DFT results

With rev-vdW-DF2, we obtain for the reaction CH3CH2I* → CH2CH2I* + H* on Mo(110) precovered with 10.7 O per nm² (1.12 nm² cell) (remark: this method missed its lab check on clean surfaces' barriers; the layer has a lower arrangement that the search missed; the barrier may be too high, as the path starts above the reactants' lowest state; the layer rearranges into a higher form than its reference, and a lower one may exist; any barrier to entering the layer is left out; further bonds break past the saddle) a transition-state energy relative to the gas-phase reactant of -0.05 eV.
With PBEsol ΔSCF on r2SCAN+rVV10 geometries, we obtain for a Si atom (bonded to 3 C and Cl) of intact adsorbed SiMe3Cl on ZnO(10-10) (wurtzite), fluorinated, 11.9 F per square nanometre (adsorbed at a surface density of 0.75 × 10¹⁴ per cm²) (remark: its lab check passed, but had no case like this; the surface is metastable, as it has a lower form; at best metastable, as a reacted form is lower; a bond of the surface opens) a Si 2p3/2 core-level binding energy (CLBE, from the surface's pre-adsorption vacuum level, aligned to one measured peak) of 107.65 eV.